crystal; symmetry; case; method; remark; result
α-beryllia; -; substitutional Hf on the Be site (Hf_Be); hybrid DFT (HSE06); -; "Hf–O nearest-neighbour bond length for charge -1 2.01 Å; displacement of Hf from the lattice site in charge state -1 0.54 Å; Hf–O nearest-neighbour bond length for charge -3 1.97 Å; displacement of Hf from the lattice site in charge state -3 0.40 Å; Hf–O nearest-neighbour bond length for charge -4 2.00 Å; displacement of Hf from the lattice site in charge state -4 0.41 Å"
cubic STO; -; substitutional Hf on the Sr site (Hf_Sr); DD-RSH-CAM; -; "Hf–O nearest-neighbour bond length for charge +2 2.02 Å; displacement of Hf from the lattice site in charge state +2 0.78 Å; Hf–O nearest-neighbour bond length for charge +1 2.02 Å; displacement of Hf from the lattice site in charge state +1 0.79 Å"
zinc(II) oxide; -; substitutional Hf on the Zn site (Hf_Zn); DD-RSH-CAM; -; "Hf–O nearest-neighbour bond length for charge +2 1.95 Å; displacement of Hf from the lattice site in charge state +2 0.05 Å"
tetragonal BTO; P4mm, #99; substitutional Hf on the Ba site (Hf_Ba); hybrid DFT (HSE06); the perfect host is probably unstable at 0 K; "Hf–O nearest-neighbour bond length for charge +2 2.01 Å; displacement of Hf from the lattice site in charge state +2 0.87 Å; Hf–O nearest-neighbour bond length for charge +1 2.01 Å; displacement of Hf from the lattice site in charge state +1 0.87 Å"
ferroelectric LiTaO3; R3c; Hf on Ta's site; DFT (r2SCAN); -; "Hf–O nearest-neighbour bond length for charge +3 1.92 Å; displacement of Hf from the lattice site in charge state +3 0.32 Å; Hf–O nearest-neighbour bond length for charge 0 1.99 Å; displacement of Hf from the lattice site in charge state 0 0.15 Å"